Calculated properties

NiCuAl6 (space group No. 187), at 6 gigapascals; LDA; average volume per atom 14 Å^3/atom